Q: What does PBEsol ΔSCF on r2SCAN+rVV10 geometries give for a Cl atom (in C3H7Cl2Si; bonded to Si, and to Zr of the surface; Cl-Si 2.20 Å, Cl-surface Zr 2.74 Å) of reacted Si(nPr)Cl3 (split into C3H7Cl2Si (on O and Zr) and Cl (on Zr)) on hydroxylated monoclinic ZrO2(-111), with 4.5 bridging OH per nm² (coverage 0.75 per nm²) (remark: its lab check passed, but had no case like this; other products may be lower)?
A: The Cl 2p3/2 core-level binding energy (CLBE, from the surface's pre-adsorption vacuum level, aligned to one measured peak) is 204.35 eV.

Q: What does PBEsol (partly with r2SCAN force constants) + T-matrix and Boltzmann transport give for the point defect Zn_i in silicon-I (q = +1, S = 1/2, n_def = 1 × 10²⁰ cm⁻³, T = 300 K, RTA solution, no scattering by free electrons or holes) (remark: the same calculation in r2SCAN missed its lab check on dopants that give free carriers; leaves out scattering by the defect's spin or reorientation)?
A: The 50% accumulation frequency of the lattice thermal conductivity is 1.4 THz and the phonon MFP at 50% thermal conductivity accumulation is 1300 nm.

Q: What does harmonic transition-state theory on r2SCAN+rVV10//rev-vdW-DF2 give for the dissociation of adsorbed MoI into adsorbed Mo and I on Si-terminated Mo3Si(110) (remark: the same calculation in rev-vdW-DF2 missed its lab check on barriers)?
A: The base-10 logarithm of the forward reaction rate constant in s⁻¹ at 200 °C is 2.3, the base-10 logarithm of the forward reaction rate constant in s⁻¹ at 300 °C is 4.0, the base-10 logarithm of the forward reaction rate constant in s⁻¹ at 400 °C is 5.3 and the log10 of the backward rate constant in site⁻¹ s⁻¹ at 300 °C and unit coverages is 11.1.

Q: What does PBEsol ΔSCF on r2SCAN+rVV10 geometries give for an N atom (in AlClH2N; bonded to 2 H and Al; accepting an H bond from O) of the adsorbed product of the step O-AlCl2* + NH3 → O-AlCl(NH2)* + HCl (earlier: AlCl3 monomer binds at O-H and loses Cl as HCl) on (101)-oriented α-cristobalite SiO2 with a single-silanol surface concentration of 4.9 × 10¹⁴ cm⁻² (surface coverage 0.61 nm⁻²) (remark: its lab check passed, but had no case like this; the product may have lower forms)?
A: The N 1s core-level binding energy (CLBE, from the surface's pre-adsorption vacuum level, aligned to one measured peak) is 404.32 eV.

Task: estimate the B3LYP-D4/C-PCM result for the first intermediate in the aqueous cleavage of the Si-N bond of SiF3-N(SiH3)2 (a cluster model of silicon nitride) by HO2⁻ (keeping its O-O bond) (3 further explicit waters, etchant at 1 mol/L, associative path; at this point: adduct).
Answer: Si–N(leaving group) distance 1.746 angstrom, Si–O distance to the incoming group 1.721 angstrom and angle of the new bond relative to the bond to the leaving group 123 deg

Q: What does rev-vdW-DF2 give for the reaction Mo(acac)2* + O* → Mo(acac)* + CH3C(O)2CHC(CH3)O* on Mo(110) (acac: acetylacetonate) (remark: this method puts whole depositions too far uphill)?
A: The ΔE_rxn (species adsorbed separately) is 1.64 eV.

Q: What does RPBE give for the bcc Mo(110) / D022 Al3Ta(112) junction (bottom-to-top order, commensurate at 12:3 surface unit cells, ≤1% strain, close-packed directions aligned) (remark: the same calculation in r2SCAN missed its lab check; an idealized interface)?
A: The adhesion work of Al3Ta atop Mo is 3.71 J/m^2.

Task: estimate the RPBE result for Al_Y-V_Y pair in Al2Y [No. 227] (remark: the same calculation in r2SCAN missed its lab check on diffusion in compounds).
Answer: effective formation energy at 300 °C and exact stoichiometry 3.28 eV

Q: What does DFT-r2SCAN give for interstitial O in amorphous In-Ga-Zn-O with an In:Ga:Zn atomic ratio of 3:1:1 (peroxide site, bond lengths at q = 0: O–In 2.19 and 2.25 Å on one end, O–Zn 2.05 Å and O–In 2.23 Å on the other) (remark: a learned potential made the glass; not checked against measurements, and a related check on crystals missed; a single hole may be bound too weakly; one site in one model)?
A: The charge-state transition level (0/−) under the CBM is 0.27 eV and the charge-state transition level (0/−) referenced to the VBM is 0.87 eV.

Task: estimate the LAK on r2SCAN geometries result for an O atom (bonded to 1 In and 2 Ga; 2.63 Å from the defect) at interstitial H (charge -1; as H on metal; nearest metals Zn at 1.6 Å, Zn at 1.8 Å, Ga at 2.6 Å, Zn at 2.7 Å and In at 3.2 Å) in a-InGaZnO4 (remark: such values missed their lab check; a learned potential made the glass; usually not the lowest form at this charge).
Answer: ¹⁷O NMR quadrupolar coupling parameter C_Q 6.01 MHz

Task: estimate the DFT-r2SCAN result for the 12 non-hydroxyl O atoms (those within 4 Å of the defect) at interstitial H (charge -1; as a hydroxyl; nearest metals Zn at 2.3 Å, Zn at 2.4 Å, Zn at 2.5 Å, In at 2.5 Å and Zn at 2.7 Å) in a-InGaZnO (In:Ga:Zn = 2:1:3) (remark: not checked against measurements; a learned potential made the glass; it may ionize in a larger cell; metals trap two of the electrons, and in HSE06 such forms are almost never as stable as charge +1; includes a lasting rearrangement of the glass; without the cell's charged background, about 0.2 eV higher per unit of positive charge).
Answer: mean O 1s ΔBE (initial state, same atoms, defective minus defect-free) -0.05 eV

Task: estimate the DFT-HSE06 result for the C_O–V_O complex in sapphire (aluminum oxide) (charge -1, spin 1/2, about C1 symmetry, nucleus: O with 4 Al at 1.86 to 1.97 Å, 1.86 Å from the atom with the most spin).
Answer: ¹⁷O HFC principal value A_ii (lowest in magnitude) -17.2 MHz, ¹⁷O principal hyperfine coupling constant (middle by magnitude) -17.3 MHz, principal component of A(¹⁷O) with the largest absolute value -28.0 MHz and core contribution to the ¹⁷O Fermi contact term 2.44 MHz

Task: estimate the r2SCAN+rVV10//rev-vdW-DF2 result for the reaction SiIOCH3* → CH3O* + SiI* on Si-terminated NbSi2(10-12) (remark: the same calculation in rev-vdW-DF2 missed its lab check; the surface itself rearranges; the barrier may be too low, as DFT didn't follow the whole path).
Answer: E_TS − E_IS, with the adsorbed reactant as initial state 0.06 eV

Task: estimate the DFT-r2SCAN result for an In atom (bonded to 6 O at 2.06 to 2.40 Å) in amorphous In2O3 (defect-free, quenched sample 4) (remark: such values missed their lab check, which had only other elements; a learned potential made the glass; the sign means little, as η is near 1).
Answer: C_Q(¹¹⁵In) 243 MHz and electric-field-gradient (EFG) asymmetry η 0.94

Q: What does rev-vdW-DF2 give for dissociation of adsorbed cyclo[C(CHCH2)CH(O)CHCHCHCH] into cyclo[C(CHCH)CH(O)CHCHCHCH]* and H* on Ru(10-15) (remark: this method missed its lab check)?
A: The E_TS − E_IS, with the adsorbed reactant as initial state is 0.79 eV.

Q: What does scalar-relativistic r2SCAN give for a pair of neutral Sr and Bi atoms in vacuum (lowest-energy electronic solution found)?
A: The energy difference ΔE between the second-lowest and lowest electronic configurations found at a separation of 0.45 Å is 0.63 eV, the energy difference ΔE between the second-lowest and lowest electronic configurations found at a separation of 0.5 Å is 0.37 eV, the energy difference ΔE between the second-lowest and lowest electronic configurations found at a separation of 0.6 Å is 0.55 eV, the energy difference ΔE between the second-lowest and lowest electronic configurations found at a separation of 0.7 Å is 0.46 eV, the energy difference ΔE between the second-lowest and lowest electronic configurations found at a separation of 1.1 Å is 0.87 eV and the energy difference ΔE between the second-lowest and lowest electronic configurations found at a separation of 1.2 Å is 0.50 eV.

Task: estimate the CCSD(T)//ωB97X-D3(BJ) result for gas-phase negative ion formation via e⁻ + SiF2I → SiFI⁻ + F (remark: not checked against measurements).
Answer: reaction threshold energy from thermochemistry at 0 K 3.51 eV

Q: What does DFT-HSE06 give for the point defect Nb_Hf in monoclinic hafnia (charge -1, spin 1, about C1 symmetry, nucleus: O with 3 Hf at 2.11 to 2.21 Å and 1 Nb at 2.26 Å, 2.26 Å from the atom with the most spin)?
A: The integrated p spin density inside the atomic PAW sphere is 0.005 electrons.

Q: What does DFT-HSE06 give for the Ge_Si–V_Si complex in beta-silicon nitride (lowest-energy structure taken separately for each charge) (remark: not checked against measurements)?
A: The E_f(strained) − E_f(unstrained) for q = -2 at E_F = E_VBM, hydrostatic ΔV/V_0 = -1.5% is 48 meV, the E_f(strained) − E_f(unstrained) for q = -2 at E_F = E_VBM, hydrostatic ΔV/V_0 = +1.5% is -68 meV, the ΔE_form (-2% biaxial strain, (001) plane, q = -2, E_F at VBM) is -156 meV, the ΔE_form (+2% biaxial strain, (001) plane, q = -2, E_F at VBM) is -45 meV, the change in defect formation energy at -1% strain under uniaxial stress along [100] for charge state -2, most favorable orientation, Fermi level at the VBM is -101 meV and the change in defect formation energy at +1% strain under uniaxial stress along [100] for charge state -2, most favorable orientation, Fermi level at the VBM is -46 meV.

Task: estimate the LAK + Landauer transport result for Cl at the Σ5 [001] symmetric tilt grain boundary with (310) boundary plane in fcc Cu (sitting substitutionally on Cu positions, solute excess counted as 4.95 solute atoms per nm²) (remark: the same calculation in r2SCAN missed its lab check on pure metals' clean boundaries; the solute changed the boundary's structure).
Answer: solute-induced increase in specific grain boundary resistance 0.774 fΩ m², area-specific resistance 0.931 fΩ m², ⟨R⟩, average electron reflection probability 51.5 % and area-normalised Landauer conductance, G/A 0.5532 ×10¹⁵ S/m²

Q: What does r2SCAN+rVV10 give for a substrate-free GeO2 film (tetragonal rutile, P42/mnm) with (110) orientation and 4 layers of cations (2×1 surface unit cell, area 36 Å², H2O adsorbed on both sides, 1 on each) (remark: not checked against measurements)?
A: The total energy minus the energies of bulk rutile (P42/mnm) and isolated H2O at 0 K is 199.4 meV per cation.

Task: estimate the DFT-HSE06 result for N on C's site next to a vacancy of Si in 4H-SiC [P63mc] (in its lowest form at each charge) (remark: not checked against measurements).
Answer: lowest principal elastic dipole moment at charge -1 and E_F = E_v (positive sign: defect expands the lattice) -3.7 eV, middle eigenvalue of the elastic dipole tensor, charge state -1, E_F at the valence band maximum (positive for lattice expansion) -1.2 eV and P_1 in the -1 charge state for E_F = E_v (elastic dipole principal values ordered P_1 ≥ P_2 ≥ P_3, positive for dilatation of the crystal) 5.6 eV

Task: estimate the ωB97X-D3(BJ) result for gaseous TiCl3(OPh)⁻ (doublet, anion of: trichloro(phenoxo)titanium).
Answer: titanium–chlorine distance (centre to ligand) 2.292 angstrom, Ti–O distance 1.865 angstrom, smallest Cl–Ti–Cl bond angle 109 deg, ∠(Cl–Ti–Cl)_max 110 deg, min ∠Cl-Ti-O 105 deg and widest angle at titanium between Ti–Cl and Ti–O bonds 117 deg

Q: What does r2SCAN-D4//PBE0-D3(BJ) give for the gas-phase reaction GaMe2(SiH3) → GaMe(SiH3) + Me (remark: not checked against measurements)?
A: The bond-breaking enthalpy at 298 K is 283.5 kJ/mol.

Q: What does a mean-field microkinetic model on rev-vdW-DF2 (worse than guessing on published processes) give for ABC-type thermal ALD of RuSi (A = RuF5, B = SiHCl3, C = H2) on the Ru/Si termination of CsCl-type RuSi(110) (doses: 10 Pa for 2 s then 100 Pa for 10 s then 100 Pa for 10 s, with 5 s purges) (remark: this model missed its lab check; some by-products' volatility is assumed; saturation is unsure, as dense layers rebuild the surface; by-products leave only because the model's crowding weakens their binding; self-limited growth, off the film's composition)?
A: The net growth per cycle of ruthenium at a deposition temperature of 200 °C is 3.0 atoms/nm² and the net growth per cycle of silicon at a deposition temperature of 200 °C is 0.65 atoms/nm².

Task: estimate the r2SCAN+rVV10 with HSE06 band edges result for the point defect N_i in GeAsSe [No. 52] (remark: a lower state may be missing).
Answer: charge-state transition level (+/0) referenced to the VBM 0.64 eV, charge-state transition level (+/0) under the CBM 1.63 eV, charge-state transition level (0/−) referenced to the VBM 1.47 eV and charge-state transition level (0/−) under the CBM 0.80 eV

Task: estimate the PBE0-D3(BJ)//ωB97X-D3(BJ) result for the gas-phase dissociative ionization e⁻ + Sn(iPr)(NMe2)2 → Sn(NMe2)2⁺ + iPr + 2 e⁻ (remark: not checked against measurements).
Answer: reaction threshold energy from thermochemistry at 0 K 7.60 eV

Q: What does RPBE ΔSCF on r2SCAN+rVV10 geometries give for a Cl atom (bonded to Mo, and to Ir of the surface; Cl-Mo 2.82 Å, Cl-surface Ir 2.36 Å) of intact adsorbed MoOCl4 on clean Ir(111) (surface coverage 0.98 nm⁻²) (remark: its lab check passed, but had no case like this; partly dissociated, with a bond stretched by over 18%; at best metastable, as a reacted form is lower)?
A: The Cl 2p3/2 core-level binding energy (CLBE, Fermi-level reference, aligned to one measured peak) is 197.65 eV.

Task: estimate the r2SCAN-D4/SMD//B3LYP-D4 with 12 explicit outer waters result for the aqueous-phase ligand exchange equilibrium [Ga(NH3)4(H2O)2]³⁺ + NH3 ⇄ [Ga(NH3)5(H2O)]³⁺ + H2O (remark: the same calculation in ωB97M-V/SMD missed its lab check; the method's mean absolute error on like measurements is 1.9 log units).
Answer: log K for binding at 25 °C 3.0

Task: estimate the DFT-r2SCAN result for amorphous indium zinc oxide (1:5 In:Zn) with one O replaced by N (charge state 0, N–Zn bond length 1.94 Å, N–In bond lengths 2.15 and 2.17 Å) (remark: a learned potential made the glass).
Answer: Bader charge on that N atom -1.11 e

Q: What does ωB97M-V/SMD//B3LYP-D4 with 12 explicit outer waters give for [Co(C6H4O2)2]²⁻(aq) (tetrahedral, quartet, ligand bound by 4 phenolic O; ligand, in any protonation state: catecholate)?
A: The total intrinsic atomic orbital (IAO) charge on the outer waters is -0.66 e.

Task: estimate the binary-encounter-Bethe (BEB) theory on Hartree-Fock orbitals with an ωB97M-V threshold result for gaseous CrI3 (name: chromium triiodide) (remark: not checked against measurements; its ionization threshold is unsure; Hartree-Fock's electronic state may differ from DFT's).
Answer: total electron impact ionisation cross-section at 70 eV 17.8 Å², total electron impact ionisation cross-section at 100 eV 16.5 Å², total electron impact ionisation cross-section at 200 eV 12.3 Å², total electron impact ionisation cross-section at 500 eV 6.93 Å² and total electron impact ionisation cross-section at 1000 eV 4.15 Å²